| crystal | case | functional | remark | mean nearest-neighbor distance of Sb [Å] | shortest nearest-neighbor distance of Sb [Å] | longest nearest-neighbor distance of Sb [Å] | displacement of Sb from the lattice site [Å] | mean nearest-neighbor distance of the replaced atom in the undoped host [Å] | mean linear lattice strain if the cell were freed [%] |
|---|---|---|---|---|---|---|---|---|---|
| MgZnO2 (Pmc2₁) with 6.25% Sb substitution for Mg (1.3×10²¹ cm⁻³) | ordered alloy, periodic array of neutral dopants, at the undoped r2SCAN lattice, site symmetry m | r2SCAN meta-GGA | not checked against measurements; another form is close in energy, and other methods may prefer it | 2.192 | 2.022 | 2.698 | 0.14 | 1.964 | 0.593 |